Computed values

We ran DFT (PBEsol) on Al4PAs2Sb (space group P3m1, No. 156) (with the lattice vectors of Ga4PAs2Sb) and found that its K0 is 72 GPa.